DFT results

formula	space group	method	remark	result
Zr4N	Pm-3m	r2SCAN	-	CIELAB lightness L* 78; CIELAB a* 2; CIE b* 1; CIELAB chroma C* 2
Na2BiScS4	P2/m	r2SCAN shifted to the HSE06 gap + spin-orbit coupling	-	calculated energy difference ΔE (absorption onset minus band gap) 0.08 eV; absorption threshold for vertical transitions at α = 10 μm⁻¹ 2.99 eV; α at 589 nm (direct transitions only) 0.00 per μm; photovoltaic efficiency limit of a 0.5 μm film from direct optical transitions 9.6 %
NbRhZn	Imm2	r2SCAN	-	bare intraband plasma frequency ħω_p 5.09 eV; smallest eigenvalue of the unscreened plasma frequency tensor 3.56 eV; lowest plasmon energy ħω_pl 13.14 eV; solar-weighted absorptance of an optically thick sample 41 %; VLT (10 nm film) 23 %; spectral width of the hyperbolic regime 0.00 eV
Cs2S3 (dicesium trisulfide)	Cmc21	r2SCAN+rVV10	-	m*_DOS (electrons) 0.90 m₀; CB effective density of states at 300 K 2.1e+19 cm⁻³; CB1–CB2 separation 1.03 eV; hole mass 6.5 m₀; valence-band density-of-states effective mass 7.1 m₀; NV (300 K) 4.7e+20 cm⁻³
Rb3LaTm2S6	C2/m	r2SCAN+rVV10	4f levels left out	calculated Eg^dir 3.04 eV
Y2Ir4CuGe3	P-4m2	r2SCAN	-	bare intraband plasma frequency ħω_p 3.52 eV; smallest eigenvalue of the unscreened plasma frequency tensor 2.46 eV; lowest plasmon energy ħω_pl 18.65 eV; Q_LSP (−ε′/ε″) at 633 nm 0.13; solar-weighted absorptance of an optically thick sample 45 %; VLT (10 nm film) 25 %
BaMg2Tl2	I4/mmm	r2SCAN	-	principal EFG component Vzz at the Ba site 4.23 ×10²¹ V/m²; electric field gradient asymmetry η at the barium nucleus 0.00; abs(CQ) for Ba 24.1 MHz; highest Ba NQR frequency 12.1 MHz; principal EFG component Vzz at the Mg site -0.17 ×10²¹ V/m²; electric field gradient asymmetry η at the magnesium nucleus 0.00
TaRh5Ga4	P4/mmm	r2SCAN	-	11 component of the elastic stiffness tensor in Voigt notation 356 GPa; 12 component of the elastic stiffness tensor in Voigt notation 149 GPa; 13 component of the elastic stiffness tensor in Voigt notation 170 GPa; 33 component of the elastic stiffness tensor in Voigt notation 329 GPa; 44 component of the elastic stiffness tensor in Voigt notation 104 GPa; 66 component of the elastic stiffness tensor in Voigt notation 83.2 GPa
Zr3Cu9Al2	Immm	r2SCAN	-	bare intraband plasma frequency ħω_p 3.48 eV; smallest eigenvalue of the unscreened plasma frequency tensor 3.01 eV; lowest plasmon energy ħω_pl 14.62 eV; Q_LSP (−ε′/ε″) at 633 nm 0.30; solar-weighted absorptance of an optically thick sample 37 %; VLT (10 nm film) 29 %
Sr3Mg4Ga4	Immm	r2SCAN	-	mean Bader atomic volume of strontium 21.7 Å^3; mean Bader atomic volume of magnesium 11.8 Å^3; mean Bader atomic volume of gallium 44.9 Å^3
BaCa2LaPt	P4/mmm	r2SCAN	-	plasma energy 2.47 eV; rms electron group velocity at EF 3.51 ×10⁵ m/s; figure of merit ρ0λ 30.0 ×10⁻¹⁶ Ω m²; lowest plasma frequency ωp 2.27 eV; maximum Drude plasma frequency 2.82 eV; product of resistivity and electron mean free path along the most favourable axis 23.1 ×10⁻¹⁶ Ω m²
YTi4Ru5	P4/mmm	r2SCAN	-	partial DOS of Y 4d states at EF per eV and Y atom 0.30; partial DOS of Ti 3d states at EF per eV and Ti atom 0.21; partial DOS of Ru 4d states at EF per eV and Ru atom 0.16
Ba2IrPt3Ge4	P-4m2	r2SCAN	-	bulk modulus 82.5 GPa
LuCoO2	R-3m	r2SCAN+U shifted to the HSE06 gap	-	long-wavelength index of refraction 2.39; optical permittivity ε_opt 5.72; index of refraction at 589 nm 2.89; optical birefringence (λ → ∞) 0.452; Δn at 589 nm 1.124; absorption threshold for vertical transitions at α = 1 μm⁻¹ 1.96 eV
HfNiCu	Cmcm	r2SCAN	-	density of states at the Fermi level 0.46 per eV per atom
Ca2FeCrO5	Pnma	r2SCAN+U	-	per-atom electron population of the occupied Fe(3d) states 5.8; mean energy of the filled iron 3d states measured from the valence band edge -6.26 eV; per-atom electron population of the occupied Cr(3d) states 4.1; mean energy of the filled chromium 3d states measured from the valence band edge -2.54 eV; per-atom electron population of the occupied O(2p) states 5.2; mean energy of the filled oxygen 2p states measured from the valence band edge -3.42 eV